First-principles data

At the r²SCAN level, a (112) slab of tetragonal Al4Ca (space group I4/mmm) shows a workfunction of 3.98 eV.
According to r²SCAN+rVV10, a (110) slab of cubic perovskite NbO3Sr has a workfunction of 2.96 eV.
According to r²SCAN, a (3-1-21) slab of trigonal Au2InTe6 (space group P-31m) has a workfunction of 4.93 eV.
According to r²SCAN, the (10-14) surface of ScReC2 (space group P63/mmc) has a workfunction of 3.80 eV.
As measured, ScB2 (P6/mmm) has a work function of 2.9 eV (298 K). According to r²SCAN, a (10-11) slab of AlB2-type scandium diboride has a workfunction of 3.74 eV.
At the r²SCAN+rVV10 level, a (331) slab of cubic Nb3V (space group Fm-3m) shows a workfunction of 4.15 eV.
At the r²SCAN level, the (101) surface of Hf6MnOs5 (space group Immm) (no spin) shows a workfunction of 3.96 eV.
At the r²SCAN level, the (101) surface of YFeB2 (space group Pnma) shows a workfunction of 2.66 eV.
At the r²SCAN level, the (111) surface of PtSi2 (space group Cmce) shows a workfunction of 4.96 eV.
According to r²SCAN, the (221) surface of Co2ZrAl (space group Fm-3m) has a workfunction of 3.58 eV.
According to r²SCAN, a (01-1) slab of triclinic Ni3Pt2 (space group P-1) has a workfunction of 5.03 eV.
According to r²SCAN, a (10-10) slab of hexagonal BGe3Hf5 (space group P63/mcm) has a workfunction of 4.46 eV.
According to r²SCAN+rVV10, a (001) slab of tetragonal Ir4K3P4 (space group I4/mmm) has a workfunction of 2.65 eV.
According to r²SCAN, a (001) slab of tetragonal Al2Li2Ni3 (space group I4/mmm) (no spin) has a workfunction of 2.65 eV.
At the GGA-PBEsol level, a (103) slab of orthorhombic Ce2MnN3 (space group Immm) shows a workfunction of 3.67 eV.
According to r²SCAN, a (101) slab of orthorhombic BaGe3Sr (space group Cmcm) has a workfunction of 3.11 eV.
According to r²SCAN, a (20-21) slab of hexagonal Ca2NiSi3 (space group P6/mmm) (no spin) has a workfunction of 3.75 eV.
At the r²SCAN level, the (110) surface of WP (space group I41md) shows a workfunction of 4.68 eV.
According to r²SCAN, a (110) slab of cubic GaMgPd2 (space group Fm-3m) has a workfunction of 4.38 eV.
At the RPBE level, a (110) slab of tetragonal BiGaSn (space group I4mm) shows a workfunction of 3.87 eV.
At the r²SCAN+rVV10 level, a (911) slab of orthorhombic Au7In3Pd8 (space group Cmmm) shows a workfunction of 4.96 eV.
According to r²SCAN, a (2-13) slab of triclinic Al7Ru5Zn (space group P-1) has a workfunction of 4.76 eV.
At the r²SCAN level, a (110) slab of cubic Co2FeSi (space group F-43m) shows a workfunction of 4.83 eV.
At the r²SCAN level, a (112) slab of tetragonal Nb4O (space group I4/mmm) shows a workfunction of 4.41 eV.
According to r²SCAN, a (111) slab of tetragonal Hf2Si2Ta (space group P4/mbm) has a workfunction of 4.25 eV.
At the r²SCAN level, the (113) surface of FeCu2Al7 (space group P4/mnc) (no spin) shows a workfunction of 4.20 eV.
At the r²SCAN+rVV10 level, a (221) slab of cubic SbTc2V (space group Fm-3m) shows a workfunction of 4.18 eV.
At the r²SCAN+D4 level, a (001) slab of orthorhombic LiTe (space group Pmmn) shows a workfunction of 5.79 eV.
According to r²SCAN, a (10-1) slab of monoclinic HfMo7 (space group C2/m) has a workfunction of 4.46 eV.
At the r²SCAN+rVV10 level, a (012) slab of MnP-type palladium monosilicide (space group Pnma) shows a workfunction of 4.70 eV.
At the r²SCAN level, a (101) slab of orthorhombic Ge3Rh5 (space group Pbam) shows a workfunction of 4.50 eV.
At the r²SCAN level, a (100) slab of orthorhombic Mn4Sn3 (space group Pnma) shows a workfunction of 4.40 eV.